[r2SCAN with the gap of HSE06, with independent particles] rhombohedral LiSrPbReO6 [R3]: film's extinction coefficient k at 248 nm = 1.37, film's refractive index n at 248 nm = 1.73
[DFT-r2SCAN] ZnCN2 [R-3m]: bulk modulus = 124 GPa
[r2SCAN+rVV10] cubic LiMg8Cu8Sn4Ge4 [F-43m]: net magnetic moment = 0.00 μB/atom
[DFT-r2SCAN] Sn2BiSb4 [R-3m]: spin polarisation of the current, negative for the minority spin = 0.00 %, lowest plasma frequency of any direction = 8.38 eV, highest plasma frequency of any direction = 8.60 eV, resistivity times mean free path = 9.3 10⁻¹⁶ Ω m², resistivity times mean free path, along the best axis = 9.1 10⁻¹⁶ Ω m², resistivity times mean free path, along the worst axis = 9.4 10⁻¹⁶ Ω m²
[r2SCAN, for the best-conducting or the mean polarisation] LaB2C2 [P4/mbm]: energy of the lowest plasmon for the best-conducting or the mean polarisation = 1.54 eV
[r2SCANh] CsRb2Hf3Ge3TaO16 [Cm]: calculated band gap = 5.36 eV
[DFT-r2SCAN] hexagonal InN [P6_3mc]: density = 6.85 g/cm³, energy above competing phases = 9 meV/atom, cohesive energy = 3.68 eV/atom, states at Fermi level = 0.00 per eV per atom; vs experiment: InN (wurtzite, P63mc): density 6.81 g/cm³ (300 K), cohesive energy 3.99 eV per atom
[DFT-HSE06] CsSrAsO3 [P213], temperature: 300: lattice thermal conductivity along c at 300 K by the Boltzmann equation in HSE06 = 0.63 W/(m K)
[DFT-r2SCAN] trigonal Fe6Si6H [P3]: shear modulus = 123 GPa, Young's modulus = 311 GPa
[a switching path (energies and Berry phases in r2SCAN)] LiNbO3-type ZnTiO3: ideal switching field = 8.2 MV/cm
[DFT-HSE06] ZrTi2O6 [P1]: calculated least direct gap = 4.38 eV, calculated band gap with spin-orbit coupling = 4.37 eV
[r2SCAN+rVV10] monoclinic PbYBiZrO6 [Pc]: density = 7.69 g/cm³, energy above competing phases = 52 meV/atom, cohesive energy = 5.96 eV/atom
[r2SCAN+U] triclinic HgNiAsO4 [P-1]: formation energy = -1.22 eV/atom
[DFT-r2SCAN] Sc7O8 [Fm-3m]: bulk modulus = 170 GPa
[DFT-r2SCAN] half-Heusler MgCuSn: width of the clear window above the lowest plasmon = 0.02 eV, width of the hyperbolic range of photon energy = 0.00 eV, chroma C* = 38, lightness L* = 55, redness a* = 22, yellowness b* = -31
[DFT-r2SCAN] Pd6PH3 [P4mm]: net magnetic moment = 0.00 μB/atom
[DFT-r2SCAN] trigonal CaYCu2Sn2 [P3m1]: density = 6.14 g/cm³, energy above competing phases = 22 meV/atom, cohesive energy = 3.99 eV/atom, states at Fermi level = 0.34 per eV per atom
[DFT-r2SCAN] orthorhombic Zr5AlSi2N [Cmcm]: net magnetic moment = 0.00 μB/atom
[r2SCAN+rVV10] rhombohedral Ba2Ni2Ir [R-3m]: width of the hyperbolic range of photon energy = 0.07 eV, chroma C* = 4, lightness L* = 74, redness a* = 3, yellowness b* = -3, least plasma energy over polarisations = 1.49 eV
[Boltzmann equation in r2SCAN+rVV10, with Mo's mass set to 183.8] trigonal MoSeS [P-3m1], temperature: 300, mass of: Mo, mass: 183.8: share of the lattice thermal conductivity that is tunnelling between modes at 300 K by the Boltzmann equation in r2SCAN, with one element's mass changed = 0.09 %, share of the heat-carrying phonons' scattering that is by four-phonon collisions at 300 K by the Boltzmann equation in r2SCAN, with one element's mass changed = 2.2 %, free path beyond which half of the heat is carried at 300 K by the Boltzmann equation in r2SCAN, with one element's mass changed = 150.9 nm, lattice thermal conductivity along a at 300 K by the Boltzmann equation in r2SCAN, with one element's mass changed = 63.60 W/(m K), lattice thermal conductivity along b at 300 K by the Boltzmann equation in r2SCAN, with one element's mass changed = 63.60 W/(m K), lattice thermal conductivity along c at 300 K by the Boltzmann equation in r2SCAN, with one element's mass changed = 1.01 W/(m K)
[DFT-r2SCAN] hexagonal AlZr4N3 [P6_3/mmc], non-spin-polarized: volume = 14.2 Å³/atom
[DFT-r2SCAN] trigonal Sr2LaZnTe2 [P-3m1]: largest atomic moment = 0.17 μB, magnetisation = 0.00 T, size of the spin polarisation at Fermi level = 0.00 %, lead of parallel spins over the best other order = -21 meV per magnetic atom
[DFT-r2SCAN] Li16Cu32GaGe3Si12 [Im-3m]: least plasma energy over polarisations = 5.92 eV, ratio of the second-greatest to the greatest of the three principal plasma energies = 1, share of sunlight that a flat surface absorbs = 28 %, transmittance of daylight through a film 10 nm thick = 74 %, plasmonic quality −ε1/ε2 at 633 nm = 3.18, reflectance at 633 nm = 79 %
[DFT-r2SCAN] orthorhombic Sn16O31 [Fmm2]: bulk modulus = 177 GPa